Simulation summary

| Formula | Functional | Remark | Result |
|---|---|---|---|
| Au(110) on a HgCdO$_{2}$(010) substrate, coincidence cell 3 | r2SCAN+rVV10 | this method failed a lab check: work of separation | work of separation W$_{sep}$ 1.07 J m⁻² |
| Pm-3n Nb3Au(111) on I4/mcm SrS2(100) | r2SCAN+rVV10 with HSE06 band edges | this method failed a lab check: a barrier's change between two metals on one substrate | n-SBH 0.919 eV; p-SBH 1.46 eV |
| CoSi(100) on a Ca$_{4}$Sb$_{2}$O(001) substrate | r2SCAN+rVV10 | - | shortest interatomic distance across the interface 2.56 Å; interfacial dipole shift 1.45 eV |
| 1L-PtS$_{2}$/1L-PtTe$_{2}$ | r2SCAN+rVV10 with HSE06 band edges | - | conduction band offset ΔE$_{c}$ (positive if lower in PtTe$_{2}$) -0.190 eV |
| MgBr2 on In2Se3-tet | r2SCAN+rVV10 | - | binding energy between the layers 9.90 meV/Å^2; d$_{int}$ 3.61 Å; dipole-induced potential step at the interface -0.0435 eV |
| Fe(100) on a Sr$_{3}$Sn$_{2}$O$_{7}$(100) substrate | r2SCAN+rVV10 | this method failed a lab check: work of separation | work of separation W$_{sep}$ 1.09 J m⁻² |
| P63/mmc InGaO3(0001) on C2/c Ta2O5(100) | r2SCAN+rVV10 with HSE06 band edges | - | valence band offset ΔE$_{v}$ (positive if lower in Ta$_{2}$O$_{5}$) -0.486 eV; conduction band offset ΔE$_{c}$ (positive if lower in Ta$_{2}$O$_{5}$) -1.88 eV |
| Pd(100) on an AlO$_{2}$H(100) substrate | r2SCAN+rVV10 | this method failed a lab check: work of separation | work of separation W$_{sep}$ 0.661 J m⁻² |
| Fm-3m Fe3Si(110) on I-42d AgInS2(110) | r2SCAN+rVV10 with HSE06 band edges | this method failed a lab check: a barrier's change between two metals on one substrate | n-SBH -0.263 eV; p-SBH 1.72 eV |
| Ag(100) on an IrGe(001) substrate | r2SCAN+rVV10 | - | work of separation W$_{sep}$ 2.16 J m⁻²; shortest interatomic distance across the interface 2.52 Å; work function of Ag minus that of IrGe -0.434 eV |
| InGaO$_{3}$(11$\bar{2}$0) on an AgGaSe$_{2}$(101) substrate | r2SCAN+rVV10 | - | work of separation W$_{sep}$ 1.13 J m⁻²; shortest interatomic distance across the interface 1.78 Å; interfacial dipole shift -0.899 eV |
| TaSb$_{2}$(20$\bar{1}$)/K$_{2}$MgH$_{4}$(001) interface | r2SCAN+rVV10 with HSE06 band edges | this method failed a lab check: a barrier's change between two metals on one substrate | n-SBH 4.05 eV; p-SBH 0.557 eV |
| Pd(110) on a BP(110) substrate | r2SCAN+rVV10 | - | shortest interatomic distance across the interface 2.10 Å; interfacial dipole shift -0.594 eV |
| Fm-3m K2S(111) on P63/mmc WSe2(0001) | r2SCAN+rVV10 | - | work of separation W$_{sep}$ 0.236 J m⁻²; shortest interatomic distance across the interface 3.29 Å; interfacial dipole shift -1.02 eV |
| Ti(0001) on a Ti$_{2}$AlN(0001) substrate | r2SCAN+rVV10 | - | work of separation W$_{sep}$ 4.83 J m⁻²; shortest interatomic distance across the interface 2.90 Å; work function of Ti minus that of Ti$_{2}$AlN -0.262 eV |
| 1L-WSSe (S side down) supported on Ti(0001) | r2SCAN+rVV10 | the sheet didn't stay whole | work of separation without relaxation 2.31 J m⁻²; interlayer spacing at the contact 2.01 Å; work function Φ of the contact 4.66 eV; sheet-induced vacuum level shift -0.646 eV |